Computed values

DFT-r2SCAN predicts that GdInO3 (P63cm) has a noncollinear stabilization energy relative to the most stable collinear configuration of 0.0 meV per magnetic atom, an energy gain of noncollinear order at fixed geometry of 0.0 meV per magnetic atom, a stabilisation energy of non-coplanar magnetic order with respect to the lowest-energy planar or collinear order of 0.0 meV per magnetic atom, an energy lowering from the trial's own spin structure to the most stable one found, whether collinear or non-collinear of 0.0 meV per magnetic atom, a resultant moment per magnetic site with spin orientations relaxed of 2.33 Bohr magnetons and a magnetisation with non-collinear order allowed of 0.38 T.
DFT-r2SCAN predicts that RuScSr2O6 (No. 12) has a noncollinear stabilization energy relative to the most stable collinear configuration of 0.0 meV per magnetic atom, an energy gain of noncollinear order at fixed geometry of 0.0 meV per magnetic atom, a stabilisation energy of non-coplanar magnetic order with respect to the lowest-energy planar or collinear order of 0.0 meV per magnetic atom, an energy lowering from the trial's own spin structure to the most stable one found, whether collinear or non-collinear of 2.0 meV per magnetic atom, a resultant moment per magnetic site with spin orientations relaxed of 0.00 Bohr magnetons and a magnetisation with non-collinear order allowed of 0.00 T.
r²SCAN+U gives TiMnCa2O5 (No. 46) a noncollinear stabilization energy relative to the most stable collinear configuration of 0.0 meV per magnetic atom, an energy gain of noncollinear order at fixed geometry of 0.0 meV per magnetic atom, a stabilisation energy of non-coplanar magnetic order with respect to the lowest-energy planar or collinear order of 0.0 meV per magnetic atom, an energy lowering from the trial's own spin structure to the most stable one found, whether collinear or non-collinear of 0.0 meV per magnetic atom, a resultant moment per magnetic site with spin orientations relaxed of 0.00 Bohr magnetons and a magnetisation with non-collinear order allowed of 0.00 T.
DFT-r2SCAN predicts that antiperovskite PtMn3N (No. 221) has a noncollinear stabilization energy relative to the most stable collinear configuration of 12.9 meV per magnetic atom, an energy gain of noncollinear order at fixed geometry of 13.4 meV per magnetic atom, a stabilisation energy of non-coplanar magnetic order with respect to the lowest-energy planar or collinear order of 0.0 meV per magnetic atom, an energy lowering from the trial's own spin structure to the most stable one found, whether collinear or non-collinear of 42.1 meV per magnetic atom, an angle between the nearest non-collinear spins of 91 ° and a resultant moment per magnetic site with spin orientations relaxed of 0.00 Bohr magnetons.